DFT results

crystal & symmetry & method & result \\
\hline
MnAg$_2$GeTe$_4$ & I$\bar{4}$2m, tetragonal & r2SCAN+rVV10 shifted to the HSE06 gap & refractive index at long wavelengths 3.23; electronic permittivity 10.4; refractive index at 589 nm 3.00; birefringence at long wavelengths 0.134; birefringence at 589 nm 0.168; onset of direct absorption at 1 per μm 0.79 eV \\
K2Ga2O(BO3)2 & P321 & r2SCAN shifted to the HSE06 gap & refractive index at long wavelengths 1.57; electronic permittivity 2.47; refractive index at 589 nm 1.59; birefringence at long wavelengths 0.039; birefringence at 589 nm 0.041; Abbe number 61 \\
SnMgCaO$_4$ & Imma, orthorhombic & r2SCAN shifted to the HSE06 gap & refractive index at long wavelengths 1.80; electronic permittivity 3.23; refractive index at 589 nm 1.83; birefringence at long wavelengths 0.054; birefringence at 589 nm 0.058; Abbe number 39 \\
CoMg$_2$Na$_3$O$_6$ & C2/m, monoclinic & r2SCAN+U shifted to the HSE06 gap & refractive index at long wavelengths 2.33; electronic permittivity 5.43; refractive index at 589 nm 2.90; birefringence at long wavelengths 0.300; birefringence at 589 nm 0.735; onset of direct absorption at 1 per μm 2.17 eV \\
Mn$_3$Cs$_6$Cl$_{14}$ & P3, trigonal & r2SCAN+U+rVV10 shifted to the HSE06 gap & refractive index at long wavelengths 1.71; electronic permittivity 2.91; refractive index at 589 nm 1.73; birefringence at long wavelengths 0.023; birefringence at 589 nm 0.014; onset of direct absorption at 1 per μm 1.26 eV \\
Na2BaThF8 & C2 & r2SCAN shifted to the HSE06 gap & refractive index at long wavelengths 1.46; electronic permittivity 2.14; refractive index at 589 nm 1.47; birefringence at long wavelengths 0.018; birefringence at 589 nm 0.019; Abbe number 88 \\
ULiI$_6$ & P$\bar{3}$1m, trigonal & r2SCAN+rVV10 shifted to the HSE06 gap & refractive index at long wavelengths 2.29; electronic permittivity 5.23; refractive index at 589 nm 2.74; birefringence at long wavelengths 0.044; birefringence at 589 nm 0.412; onset of direct absorption at 1 per μm 1.82 eV \\
MnZn$_2$Br$_6$ & Ibam, orthorhombic & r2SCAN+U+rVV10 shifted to the HSE06 gap & refractive index at long wavelengths 1.84; electronic permittivity 3.39; refractive index at 589 nm 1.88; birefringence at long wavelengths 0.039; birefringence at 589 nm 0.041; Abbe number 29 \\